When Mn2V3O8 (space group C2/m) is calculated with a search for hops corrected in HSE06 (with a learned potential, which alone relaxed some or all structures) (remark: here with no correction for the supercell's size), the V_O diffusion barrier E_mig for transport in all three directions at the HSE06 level is 1.79 eV.

We ran HSE06 (on a learned potential's structures, which DFT didn't relax again where its forces were small, with any size correction from that potential's own relaxations, and in HSE06's lattice) on Li4NpO5 (space group I4/m) and found that its V_O diffusion barrier E_mig for transport in all three directions at the HSE06 level is 1.29 eV.

When LuCu2O4 (space group I41/a) is calculated with HSE06 (on a learned potential's structures, which DFT didn't relax again where its forces were small, with any size correction from that potential's own relaxations, and in HSE06's lattice), the V_O diffusion barrier E_mig for transport in all three directions at the HSE06 level is 0.85 eV.

We ran HSE06 (on a learned potential's structures, which DFT didn't relax again where its forces were small, with any size correction from that potential's own relaxations, and in HSE06's lattice) on BaO6Ta2 (space group Pbam) (ion: O, by: vacancy, directions: 3) (remark: here with no correction for the supercell's size) and found that its V_O diffusion barrier E_mig for transport in all three directions at the HSE06 level is 1.04 eV.

When rutile O2Sn is calculated with HSE06 (on a learned potential's structures, which DFT didn't relax again where its forces were small, with any size correction from that potential's own relaxations, and in HSE06's lattice), the V_O diffusion barrier E_mig for transport in all three directions at the HSE06 level is 1.43 eV.

We ran a search for hops corrected in HSE06 (with a learned potential, which alone relaxed some or all structures) on GeO3Zn ilmenite (ion: O, by: vacancy, directions: 3) and found that its V_O diffusion barrier E_mig for transport in all three directions at the HSE06 level is 2.13 eV.

When FeO6SbTi (space group P42nm) is calculated with HSE06 (on a learned potential's structures, which DFT didn't relax again where its forces were small, with any size correction from that potential's own relaxations, and in HSE06's lattice) (remark: here with no correction for the supercell's size), the V_O diffusion barrier E_mig for transport in all three directions at the HSE06 level is 1.73 eV.

We ran a search for hops corrected in HSE06 (with a learned potential, which alone relaxed some or all structures) on HfO4V (space group P2/c) (ion: O, by: vacancy, directions: 3) (remark: here with no correction for the supercell's size) and found that its V_O diffusion barrier E_mig for transport in all three directions at the HSE06 level is 0.89 eV.